Bi3AsSe3Te3 (R3m) by r2SCAN+D3(BJ) -> density 7.292 g/cm3, mean NN distance 2.928 Å, lattice parameter a 4.180 Å, cell length c 59.67 Å, mean As-site bond distance (CN = 6) 2.936 Å